Calculations on CdGeO3 [R-3c] with SevenNet-l3i5 (machine-learned potential) yield a lowest optical phonon at the zone centre (negative if imaginary) of 18.88 cm⁻¹. Calculations on PbGe$_3$SSe$_3$ [Cm] with LMBJ yield a calculated smallest direct gap of 0.531 eV. Calculations on Co$_2$Pt$_7$ [P$\bar{3}$1m] with r2SCAN yield a density of 18.75 g/cm³, a mean distance to the nearest neighbour of 2.676 Å, a lattice constant a of 4.755 Å, a lattice constant c of 6.711 Å and a mean distance from the Co site to its 12 nearest neighbours of 2.709 Å. With r2SCAN+D4, we obtain for 2H-copper aluminum dioxide (+0.5% equibiaxial strain in (10$\bar{1}$0)) an electron effective mass of 0.70 electron masses. With r2SCAN, we obtain for TaNb$_2$Si$_2$ [P4/mbm] a density of states within about 0.2 eV of the Fermi level of 0.560 states/eV per atom. Calculations on MnZn [P4/mmm] (up-up-down magnetic order) with r2SCAN (remark: doubtful) yield an energy relative to the parallel start of 106.1 meV per Mn atom. With HSE06, we obtain for NiSn$_4$ [P3$_1$21] a calculated band gap of 0.0 eV. With M06-SX, we obtain for PbNb$_2$O$_6$ (lead niobate) [Pmma] (same cell size and shape as BaNb$_2$O$_6$) a calculated smallest direct gap of 4.148 eV and a median energy of the optical transitions of 7.348 eV.